Calculated properties

| Formula | Space group | Functional | Remark | Calculated band gap [eV] |
|---|---|---|---|---|
| NiRuIr4 | Pmmm | r2SCAN | - | 0.00 |
| BaFeN3 | Pmc21 | HSE06 | - | 1.09 |
| Ta3P6TeO24 | R3 | HSE06 | - | 0.94 |
| AgCuSn2S4 | Fmm2 | HSE06 | - | 0.00 |
| LiAgTcBr6 | P-31c | HSE06 | - | 2.11 |
| monoclinic sodium lead osmium oxide Na2PbOsO6 | C2/m, no. 12 | r2SCAN | - | 0.07 |
| hexagonal scandium iron germanide Sc2Fe6Ge3 | P-62m, no. 189 | HSE06 | - | 0.00 |
| monoclinic TbCl2F | C2/c, no. 15 | GW (G0W0 from r²SCAN) | 4f levels left out | 8.07 |